rhombohedral In4AsBi3 (R3m)
functional: PBEsol
cell volume per atom: 35.4 Å³/atom

hexagonal W2C3 (P63/mmc)
functional: HSE06+D3(BJ)
cell volume per atom: 9.2 Å³/atom